Calculated properties

Formula & Case & Theory & Remark & Result \\
\hline
non-crystalline AlN & reaction Al-N + NH3 → Al-NH2 + H-N of one molecule with one Al-N bond, at one 1.86 Å bond picked for a low product, with the attacked Al bonded to 4 N, and the leaving N to 4 Al at angles of 94°, 101° and 139° to the bond & r²SCAN on r²SCAN+rVV10 geometries & the same calculation in r2SCAN+rVV10 missed its lab check on reaction energies; a learned potential made the glass; other bonds change too; the search is unsure in glasses with a metal; the attacked bond doesn't fully break; includes a lasting rearrangement of the glass & reaction energy (from the free gas and the empty glass, negative if favourable) -0.52 eV \\
scission of surface-bound WO(C2H4)Cl3 into surface-bound WOCl3 and C2H4 on W(110) & - & RPBE//rev-vdW-DF2 & this method puts whole depositions too far uphill; a bond is so stretched that an adsorbate may be little more than its pieces & reaction energy (each species adsorbed separately) -1.39 eV \\
Ru(CH2CHCHCH2)(ads) → Ru(CH2CHCHCH)(ads) + H(ads) on the Ru(10-15) surface & - & r²SCAN+rVV10//rev-vdW-DF2 & this method puts whole depositions too far uphill & reaction energy (each species adsorbed separately) -0.36 eV \\
CH2C(CH2)CCH* → CH2C(CH)CCH* + H* step on ruthenium/silicon-terminated CsCl-type RuSi(110) & - & r²SCAN+rVV10//rev-vdW-DF2 & not checked against measurements & reaction energy (each species adsorbed separately) 0.23 eV \\